Task: estimate the hybrid DFT (HSE06) result for orthorhombic TlPbZrTaO6 [Ama2, No. 40].
Answer: volume 13.9 Å³ per atom